Computed values

O2 adsorbed on Ru(0001) already carrying 2.9 PF3 adsorbates per square nanometre, lateral cell area: 1.02 nm²
functional: RPBE//rev-vdW-DF2
remark: the same calculation in rev-vdW-DF2 missed its lab check on clean surfaces; an adsorbed state may be short-lived
chemisorption or physisorption energy (negative if bound): -1.39 eV

TaF5(ads) on bare monoclinic-phase ZrO2(-111), not dissociated, surface concentration 0.75E14 cm-2
functional: HSE06-D3//r2SCAN+rVV10
remark: not checked against measurements; counts from the monomer, though the vapour can be largely dimers
E_slab+ads − E_slab − E_ads,free: -3.52 eV

Ni(PF3)4 adsorbed on Al/Ni-terminated NiAl(110) precovered with 7.3 CH3 per nm², 1.64 nm² cell
functional: optB88-vdW//rev-vdW-DF2
remark: the same calculation in rev-vdW-DF2 missed its lab check on clean surfaces
chemisorption or physisorption energy (negative if bound): -0.70 eV
shift in adsorption energy vs. the clean surface (positive if weaker): -0.07 eV

adsorbed Cl atom on the mixed Al–Co termination of CoAl(110) in the presence of preadsorbed H (6.6 atoms nm⁻²), lateral cell area: 0.91 nm²
functional: optB88-vdW//rev-vdW-DF2
remark: the same calculation in rev-vdW-DF2 missed its lab check on clean surfaces
chemisorption or physisorption energy (negative if bound): -3.57 eV
shift in adsorption energy vs. the clean surface (positive if weaker): 0.18 eV

SiH2I2 on bare hex-La2O3(0001), not dissociated, surface concentration 0.83E14 cm-2
functional: r2SCAN+rVV10 in VASP
remark: not checked against measurements; at best metastable, as a reacted form is lower in r2SCAN+rVV10
E_slab+ads − E_slab − E_ads,free: -1.42 eV

Cu(Me-amd) adsorbed on Al-terminated θ-CuAl2(001) precovered with 6.8 CH3 per nm², 1.46 nm² cell, Me-amd: N,N'-dimethylacetamidinate
functional: RPBE//rev-vdW-DF2
remark: the same calculation in rev-vdW-DF2 missed its lab check on clean surfaces; the surface itself rearranges; the layer rearranges into a higher form than its reference, and a lower one may exist
chemisorption or physisorption energy (negative if bound): -1.46 eV

HCOOH on Cl-terminated Si(111), all top-layer Si dangling bonds capped by Cl, not dissociated, surface concentration 0.87E14 cm-2
functional: RPBE-D3//r2SCAN+rVV10
remark: not checked against measurements
E_slab+ads − E_slab − E_ads,free: -0.19 eV

Co(CH2CHCH2)(CO)3 on the Co/Si-terminated (100) surface of CoSi at an initial Cl coverage of 6.4 atoms nm⁻², lateral cell area: 1.56 nm²
functional: optB88-vdW//rev-vdW-DF2
remark: the same calculation in rev-vdW-DF2 missed its lab check on clean surfaces; the surface itself rearranges; the layer rearranges into a higher form than its reference, and a lower one may exist
chemisorption or physisorption energy (negative if bound): -0.69 eV

AlH(CH3)2 adsorbate on gamma-TiAl(110) (Al termination) precovered with I at 7.3 nm⁻², lateral cell area: 1.37 nm²
functional: r2SCAN+rVV10//rev-vdW-DF2
remark: the same calculation in rev-vdW-DF2 missed its lab check on clean surfaces; the surface itself rearranges; the layer rearranges into a lower form than its reference; an adsorbed state may be short-lived; the layer has a lower arrangement that the search missed; the search may have missed a lower arrangement of the layer; may include a further rebuilding of the surface; the slab's lower magnetic state isn't used
chemisorption or physisorption energy (negative if bound): -1.14 eV

SiH4 on Si-terminated Mo3Si(110) with 8.9 preadsorbed Si atoms per nm², lateral cell area: 1.35 nm²
functional: r2SCAN+rVV10//rev-vdW-DF2
remark: the same calculation in rev-vdW-DF2 missed its lab check on clean surfaces
chemisorption or physisorption energy (negative if bound): -0.27 eV

H2O adsorbed on Mo(321) in the presence of 1.2 preadsorbed ethylbenzene molecules per nm², 1.67 nm² cell, PhEt: ethylbenzene
functional: rev-vdW-DF2
remark: this method missed its lab check on clean surfaces
chemisorption or physisorption energy (negative if bound): -0.83 eV

MoCl5 on hydroxylated bixbyite Y2O3(111) with 3.1 bridging OH per nm², not dissociated, surface concentration 0.52E14 cm-2
functional: RPBE-D3//r2SCAN+rVV10
remark: not checked against measurements; at best metastable, as a reacted form is lower in r2SCAN+rVV10; a bond of the surface opens
E_slab+ads − E_slab − E_ads,free: -3.58 eV

SiMe3(NMe2) adsorbed on GaAs(100)-(2×2), ending in As-S pairs, not dissociated, surface concentration 0.78E14 cm-2
functional: rev-vdW-DF2//r2SCAN+rVV10
remark: not checked against measurements
E_slab+ads − E_slab − E_ads,free: -0.63 eV

CO adsorbed on bare NiO(100), coverage 0.73 per nm², intact
functional: rev-vdW-DF2//r2SCAN+rVV10
remark: not checked against measurements; no Hubbard U
E_slab+ads − E_slab − E_ads,free: -1.00 eV

HBr adsorbed on bare Re(0001), coverage 0.95 per nm², intact
functional: vdW-DF2
remark: the same calculation in r2SCAN+rVV10 missed its lab check; at best metastable, as a reacted form is lower in r2SCAN+rVV10
E_slab+ads − E_slab − E_ads,free: -0.23 eV

Si2H6 on tetragonal MoSi2(112), Si-terminated, precovered with PF3 (4.0 nm⁻²), lateral cell area: 1.24 nm²
functional: optB88-vdW//rev-vdW-DF2
remark: the same calculation in rev-vdW-DF2 missed its lab check on clean surfaces; the surface itself rearranges; the layer rearranges into a lower form than its reference; an adsorbed state may be short-lived; the layer has a lower arrangement that the search missed; the search may have missed a lower arrangement of the layer
chemisorption or physisorption energy (negative if bound): -0.63 eV
shift in adsorption energy vs. the clean surface (positive if weaker): -0.17 eV

PH3 on the clean rutile GeO2(110) surface, not dissociated, surface concentration 0.93E14 cm-2
functional: r2SCAN+rVV10
remark: not checked against measurements; depends on the slab's thickness
E_slab+ads − E_slab − E_ads,free: -1.20 eV

(CH3)3CNH2 adsorbed on Ir(111) precovered with 6.8 Cl per nm², 1.03 nm² cell
functional: optB88-vdW//rev-vdW-DF2
remark: the same calculation in rev-vdW-DF2 missed its lab check on clean surfaces
chemisorption or physisorption energy (negative if bound): -1.58 eV
shift in adsorption energy vs. the clean surface (positive if weaker): 0.04 eV

GaMe3 adsorbed on hydroxylated α-Al2O3(0001), with 5.1 terminal OH and 5.1 bridging OH per nm², not dissociated, surface concentration 0.73E14 cm-2
functional: ωB97M-V//r2SCAN+rVV10
remark: not checked against measurements
E_slab+ads − E_slab − E_ads,free: -0.95 eV

RuCp2 adsorbate on the bare Ag(111) surface, not dissociated, surface concentration 0.87E14 cm-2
functional: vdW-DF2
remark: the same calculation in r2SCAN+rVV10 missed its lab check
E_slab+ads − E_slab − E_ads,free: -0.44 eV

Co(CO)4 adsorbed on Si-terminated CoSi2(111) precovered with 5.4 I per nm², 1.12 nm² cell
functional: RPBE//rev-vdW-DF2
remark: the same calculation in rev-vdW-DF2 missed its lab check on clean surfaces
chemisorption or physisorption energy (negative if bound): 0.88 eV
shift in adsorption energy vs. the clean surface (positive if weaker): 1.46 eV

PtF6 on the Si-terminated PtSi(011) surface (axes b < a < c) with a precoverage of 5.7 Cl per nm², lateral cell area: 1.58 nm²
functional: r2SCAN+rVV10//rev-vdW-DF2
remark: the same calculation in rev-vdW-DF2 missed its lab check on clean surfaces; the surface itself rearranges; the layer rearranges into a higher form than its reference, and a lower one may exist; an adsorbed state may be short-lived
chemisorption or physisorption energy (negative if bound): -4.92 eV

SiH2(NHtBu)2 adsorbed on bare In0.5Ga0.5As(110), coverage 0.51 per nm², intact
functional: rev-vdW-DF2//r2SCAN+rVV10
remark: the same calculation in r2SCAN+rVV10 missed its lab check; the alloy is an ordered stand-in
E_slab+ads − E_slab − E_ads,free: -1.00 eV

adsorbed HBr on clean anatase-TiO2(001), not dissociated, surface concentration 0.78E14 cm-2
functional: RPBE-D3//r2SCAN+rVV10
remark: not checked against measurements; the real surface's reconstruction is left out; the surface is metastable, as it has a lower form; at best metastable, as a reacted form is lower in r2SCAN+rVV10; a bond of the surface opens
E_slab+ads − E_slab − E_ads,free: -0.44 eV